Simulation summary

CO2 adsorbed on the Rh(111) surface
functional: rev-vdW-DF2
O-C bond length within the adsorbate: 1.17 Å